First-principles data

BiSbTe₃, two-dimensional (2D) nanosheet, two stacked monolayers, same orientation, tellurium above deeper-lying tellurium / PBEsol+D3(BJ) (remark: doubtful) / ionization energy: 4.8 eV
HfZrBr₃Cl₃ (P-62m), (2,2) superlattice / PBE+D3(BJ) (remark: doubtful) / density of states within about 0.4 eV of the Fermi level: 0.294 states/eV per atom
Bi₂ScAlO₆ (R3), (1,1) superlattice / DFT-PBEsol / formation energy: -2.3 eV/atom
MgZnSi₂O₆ (Cm), (1,1) superlattice / DFT-PBEsol (remark: doubtful: it includes the strain energy of another functional's geometry) / formation energy: -2.4 eV/atom
InAl₂N₃ (Imm2) / PBEsol+D3(BJ) (remark: doubtful) / hole mass (harmonic mean over directions): 1.322 m_e
hexagonal MnNiGe / PET-OMat-S (machine-learned potential) / formation energy: -0.2 eV/atom
TiCuNiAl (P4mm) / DFT (LDA) / net magnetic moment: 0.0 μB/atom
silicon dioxide (Fd-3m) / GLLB-SC / computed band gap: 10.2 eV; vs measured: SiO2 (amorphous, fused silica): band gap 9.0 eV (298 K)
Eu2STe (P4/mmm) / DFT-PBEsol / density of states within about 0.4 eV of the Fermi level: 0.929 states/eV per atom / spin polarisation near the Fermi level: 81.10 % / largest spin moment on one atom: 6.582 μB
MgLaScO₄ (I4mm), (1,1) superlattice / MACE-MPA-0 (machine-learned potential) / volume: 13 Å³/atom
indium monosulfide, two-dimensional (2D) nanosheet, bilayer, 0° twist, S atop In / optB88-vdW / electron affinity: 5.3 eV
InMgSiN₃ (Cc) / DFT-PBEsol / computed band gap: 2.0 eV
MgZnCd₂Se₄ (Pm), (1,1) superlattice / DFT-PBE / volume: 27 Å³/atom
cobalt dichloride, two-dimensional (2D) nanosheet, bilayer, 180° twist, Cl above subsurface Cl / DFT-PBEsol / electron affinity: 5.7 eV
AlGaO₃ (Cm), (2,2) superlattice / PET-OMAD-S (machine-learned potential) / volume: 14 Å³/atom
NiPdSi₂ (P2₁/m) / MACE-MPA-0 (machine-learned potential) / formation energy: -0.5 eV/atom
MoWB4 (P-6m2), 2 + 2 superlattice / PW91 / density of states within about 0.4 eV of the Fermi level: 0.267 states/eV per atom
Na₂BiSbS₃Te (Cm), (1,1) superlattice / DFT-HSE06 / computed band gap: 1.4 eV
NbSiC₂ (P6₃mc) / DFT-PBEsol / density: 4.951 g/cm³ / mean distance to the nearest neighbour: 1.954 Å / lattice constant a: 3.202 Å / lattice constant c: 10.95 Å / mean distance from Nb to its 4 nearest neighbours: 2.070 Å
Zr₃Hg (Pm-3n) / SevenNet-0 (machine-learned potential) / formation energy: -0.1 eV/atom
Cd₄Zn₂Se₃S₃ (Pm), (1,1) superlattice / PBE+D3(BJ) / mean electron effective mass: 0.10 m_e
tin(IV) sulfide, two-dimensional (2D) nanosheet, bilayer, 0° twist, S atop Sn / HSEsol / computed smallest direct gap: 2.345 eV
wurtzite aluminium phosphide (P6₃mc) / PW91 / mean electron effective mass: 0.32 m_e
gallium(II) selenide, two-dimensional (2D) nanosheet, 2L, parallel orientation, Se eclipsing Se / vdW-DF-cx / electron affinity: 3.9 eV